{"compound": "MoBr₄", "space_group": "C2/m, No. 12", "system": "uniaxially strained by +0.8% along [001]", "method": "HISS", "largest local magnetic moment (spin contribution) [μ_B]": 0.941}
{"compound": "Pd2AgCu2In", "space_group": "P-6m2", "system": "at 4 GPa", "method": "HSE", "average DOS within approximately ±0.2 eV of the Fermi level [states/eV per atom]": 0.246}
{"compound": "IrY₄Te₃", "space_group": "Cmmm, No. 65", "method": "SevenNet-l3i5 (machine-learned potential)", "formation energy per atom [eV per atom]": -1.2}
{"compound": "Au₃Ni₃Sc₅Mg", "space_group": "Imm2, No. 44", "system": "in the MgSc₅Cu₃Ni₃ lattice", "method": "HSE12s", "computed E_g [eV]": 0.0}
{"compound": "XeF₄", "space_group": "I4/m, No. 87", "system": "P = 8 GPa", "method": "HSE06+D3", "remark": "without LO-TO splitting", "highest Γ-point phonon frequency [cm-1]": 586}
{"compound": "Pb₂SrTe₂Se", "space_group": "Immm, No. 71", "method": "GGA-PBEsol", "volume per atom [Å³ per atom]": 33}
{"compound": "CePt2Al2", "space_group": "P4/nmm", "method": "SevenNet-0 (machine-learned potential)", "volume per atom [Å³ per atom]": 19}
{"compound": "Si₂GeSn", "space_group": "Pmm2, No. 25", "system": "biaxially strained by +3% in the (001) plane", "method": "r²SCAN", "volume per atom [Å³ per atom]": 25}